Simulation summary

1. KRbSrCd2S4 (space group Cm): PET-OMat-S+D3(BJ) (machine-learned potential) transverse elastic wave velocity in the polycrystal 1.954 km s⁻¹, Θ_D (elastic) 214.7 K
2. RhNiCu (space group P4mm): DFT (PBEsol) transverse elastic wave velocity in the polycrystal 2.797 km s⁻¹, Θ_D (elastic) 409.2 K
3. Pb2Sn2CdTe5 (space group P3m1): DFT (PBEsol) transverse elastic wave velocity in the polycrystal 1.559 km s⁻¹, Θ_D (elastic) 161.8 K
4. K2NaRbAg2Bi2 (space group Pm): DFT (PBEsol) transverse elastic wave velocity in the polycrystal 1.296 km s⁻¹, Θ_D (elastic) 133.4 K